Crystal  Space group  Functional  Remark  Result  experiment
Co8Ni3Pt5  P4/mmm  r²SCAN  -  maximum atomic magnetic moment μ_max 2.13 μ_B; volume magnetization μ0M 1.19 T; absolute spin polarisation at the Fermi level 56 %; energetic preference for ferromagnetism over the lowest-lying alternative ordering 16 meV per magnetic atom  -
KTiTe2  Cm  r²SCAN+rVV10  the magnetic order is undecided  maximum atomic magnetic moment μ_max 0.93 μ_B; volume magnetization μ0M 0.10 T; energetic preference for ferromagnetism over the lowest-lying alternative ordering 0.0 meV per magnetic atom  -
TiMnGe  P-62m  r²SCAN  -  maximum atomic magnetic moment μ_max 3.38 μ_B; volume magnetization μ0M 0.66 T; absolute spin polarisation at the Fermi level 22 %; energetic preference for ferromagnetism over the lowest-lying alternative ordering 118 meV per magnetic atom  -
Au2RuO6  P42/mnm  r²SCAN  -  maximum atomic magnetic moment μ_max 1.00 μ_B; volume magnetization μ0M 0.00 T; absolute spin polarisation at the Fermi level 0.00 %; energetic preference for ferromagnetism over the lowest-lying alternative ordering -6 meV per magnetic atom  -
V2MnIn5  P4/mbm  r²SCAN  -  maximum atomic magnetic moment μ_max 3.78 μ_B; volume magnetization μ0M 0.00 T; absolute spin polarisation at the Fermi level 0.00 %; energetic preference for ferromagnetism over the lowest-lying alternative ordering -157.5 meV per magnetic atom  -
SrCrCoPdP3  Pnma  r²SCAN  -  maximum atomic magnetic moment μ_max 2.48 μ_B; volume magnetization μ0M 0.00 T; absolute spin polarisation at the Fermi level 0.00 %  -
BaMn2Cu3GeAs2  P4mm  r²SCAN  -  maximum atomic magnetic moment μ_max 3.74 μ_B; volume magnetization μ0M 0.00 T; absolute spin polarisation at the Fermi level 0.00 %; energetic preference for ferromagnetism over the lowest-lying alternative ordering -132 meV per magnetic atom  -
Na3Ni7Al6O24  Amm2  r²SCAN  the magnetic order is undecided  maximum atomic magnetic moment μ_max 1.93 μ_B; volume magnetization μ0M 0.08 T; energetic preference for ferromagnetism over the lowest-lying alternative ordering 0.0 meV per magnetic atom  -
Sr3V2MoGe3  Pmmn  r²SCAN  -  maximum atomic magnetic moment μ_max 1.19 μ_B; volume magnetization μ0M 0.00 T; absolute spin polarisation at the Fermi level 0.00 %  -
NaCa3Mn4Te8  R-3m  r²SCAN  -  maximum atomic magnetic moment μ_max 4.52 μ_B; volume magnetization μ0M 0.49 T; absolute spin polarisation at the Fermi level 100 %; energetic preference for ferromagnetism over the lowest-lying alternative ordering 4 meV per magnetic atom  -
SmNi3Al4O12  Im-3  r²SCAN  4f moments left out  maximum atomic magnetic moment μ_max 0.85 μ_B; volume magnetization μ0M 0.19 T; energetic preference for ferromagnetism over the lowest-lying alternative ordering 1 meV per magnetic atom  -
ZnFeMoO4  Imma  r²SCAN+U  -  maximum atomic magnetic moment μ_max 3.99 μ_B; volume magnetization μ0M 0.00 T; energetic preference for ferromagnetism over the lowest-lying alternative ordering -137 meV per magnetic atom  -
CaMn3Ge  C2  r²SCAN  -  maximum atomic magnetic moment μ_max 3.95 μ_B; volume magnetization μ0M 0.00 T; absolute spin polarisation at the Fermi level 0.00 %; energetic preference for ferromagnetism over the lowest-lying alternative ordering -149 meV per magnetic atom  -
Gd2Zn2O5  R-3m  r²SCAN  -  maximum atomic magnetic moment μ_max 6.79 μ_B; volume magnetization μ0M 0.00 T; energetic preference for ferromagnetism over the lowest-lying alternative ordering -6 meV per magnetic atom  -
iron monoantimonide  Pbcm  r²SCAN  -  maximum atomic magnetic moment μ_max 2.52 μ_B; volume magnetization μ0M 0.00 T; absolute spin polarisation at the Fermi level 0.00 %; energetic preference for ferromagnetism over the lowest-lying alternative ordering -60.4 meV per magnetic atom  -
MgCu2-type YFe2  -  r²SCAN  -  maximum atomic magnetic moment μ_max 2.58 μ_B; volume magnetization μ0M 0.86 T; absolute spin polarisation at the Fermi level 75 %; energetic preference for ferromagnetism over the lowest-lying alternative ordering 81 meV per magnetic atom  ordered moment = 1.77 μB (MgCu2 type, for Fe), saturation moment per atom = 0.967 μB (0 K)
MnFe3O2(PO4)2  C2  r²SCAN+U  -  maximum atomic magnetic moment μ_max 4.16 μ_B; volume magnetization μ0M 0.00 T; energetic preference for ferromagnetism over the lowest-lying alternative ordering -57 meV per magnetic atom  -
HoCdMnScO6  P-1  r²SCAN+U  4f moments left out  maximum atomic magnetic moment μ_max 2.60 μ_B; energetic preference for ferromagnetism over the lowest-lying alternative ordering -4 meV per magnetic atom  -
NaMnNbO3  P3m1  r²SCAN+U  -  maximum atomic magnetic moment μ_max 3.84 μ_B; volume magnetization μ0M 0.00 T; energetic preference for ferromagnetism over the lowest-lying alternative ordering -234 meV per magnetic atom  -
V4CrRh  Cmmm  r²SCAN  the magnetic order is undecided  maximum atomic magnetic moment μ_max 0.88 μ_B; volume magnetization μ0M 0.00 T; absolute spin polarisation at the Fermi level 0.00 %; energetic preference for ferromagnetism over the lowest-lying alternative ordering -1.4 meV per magnetic atom  -
Ni2ScO3  P21/m  r²SCAN+U  -  maximum atomic magnetic moment μ_max 1.67 μ_B; volume magnetization μ0M 0.00 T; energetic preference for ferromagnetism over the lowest-lying alternative ordering -5 meV per magnetic atom  -
VPd2Cu  Pmmm  r²SCAN  -  maximum atomic magnetic moment μ_max 1.70 μ_B; volume magnetization μ0M 0.00 T; absolute spin polarisation at the Fermi level 0.00 %; energetic preference for ferromagnetism over the lowest-lying alternative ordering -77 meV per magnetic atom  -
Ag2ZnRuO4  C2/m  r²SCAN  -  maximum atomic magnetic moment μ_max 0.96 μ_B; volume magnetization μ0M 0.25 T; absolute spin polarisation at the Fermi level 100 %  -
Mg2TaO4  P1  r²SCAN  -  maximum atomic magnetic moment μ_max 0.21 μ_B; volume magnetization μ0M 0.00 T; energetic preference for ferromagnetism over the lowest-lying alternative ordering -11 meV per magnetic atom  -
FeNi3Ge4  Pm  r²SCAN  -  maximum atomic magnetic moment μ_max 1.75 μ_B; volume magnetization μ0M 0.00 T; absolute spin polarisation at the Fermi level 0.00 %; energetic preference for ferromagnetism over the lowest-lying alternative ordering -5 meV per magnetic atom  -
IrTaNbO7  Pna21  r²SCAN+rVV10  -  maximum atomic magnetic moment μ_max 0.31 μ_B; volume magnetization μ0M 0.00 T; energetic preference for ferromagnetism over the lowest-lying alternative ordering -28 meV per magnetic atom  -
Ni2InAlO5  P-1  r²SCAN+U  -  maximum atomic magnetic moment μ_max 1.71 μ_B; volume magnetization μ0M 0.00 T; energetic preference for ferromagnetism over the lowest-lying alternative ordering -65 meV per magnetic atom  -
Cs2BiCu3F11  Cm  HSE06  -  maximum atomic magnetic moment μ_max 0.83 μ_B; volume magnetization μ0M 0.00 T; energetic preference for ferromagnetism over the lowest-lying alternative ordering -22 meV per magnetic atom  -
GeIrF8  P-31m  r²SCAN+rVV10  -  maximum atomic magnetic moment μ_max 1.20 μ_B; volume magnetization μ0M 0.00 T; energetic preference for ferromagnetism over the lowest-lying alternative ordering -7 meV per magnetic atom  -
copper iron selenide  P1  r²SCAN+rVV10  -  maximum atomic magnetic moment μ_max 3.41 μ_B; volume magnetization μ0M 0.00 T; energetic preference for ferromagnetism over the lowest-lying alternative ordering -304 meV per magnetic atom  -
Sc3TiMnP5  P-6m2  r²SCAN+rVV10  -  maximum atomic magnetic moment μ_max 3.40 μ_B; absolute spin polarisation at the Fermi level 4 %  -
Cu4GeO4  C2/m  r²SCAN  the magnetic order is undecided  maximum atomic magnetic moment μ_max 0.65 μ_B; volume magnetization μ0M 0.12 T; absolute spin polarisation at the Fermi level 14 %; energetic preference for ferromagnetism over the lowest-lying alternative ordering 0.0 meV per magnetic atom  -